Crystal	Symmetry	Case	Functional	Remark	Result
cubic Si	Fd-3m	cleavage along a (111) plane doped with Zn at Si sites, 1.95 Zn atoms/nm² (1 per 4 primitive surface cells), charge-neutral supercell, cleaved between atomic layers 2.36 Å apart, Zn on the relaxed cleavage surface	r2SCAN	may depend on the slab's thickness; on a k-mesh that may miss the band edges	calculated electronic gap of the slab including its surface bands 0.34 eV
α-quartz SiO2(10-10) with 7.6 vicinal silanols per nm²	-	recoil ejection of OH from the surface, OH launched as a whole along the outward normal, its O having 1 bond to surface Si and lying 0.01 Å below the outermost atom, 1.31 nm² surface cell, T = 0 K	r2SCAN	on a coarse k-mesh that may miss the band edges	calculated initial band gap of the slab (before the kick) 6.52 eV
(2×1)-reconstructed Si0.5Ge0.5(100) surface with every dimer atom capped by a single Cl	-	recoil ejection of GeCl from the surface, kick along the outward normal to the group GeCl as a whole, which has 1 Ge-Ge and 2 Ge-Si bonds to the surface and whose Ge lies 2.07 Å below the highest atom, 1.22 nm² cell at 0 K	r2SCAN	on a coarse k-mesh that may miss the band edges	calculated initial band gap of the slab (before the kick) 1.51 eV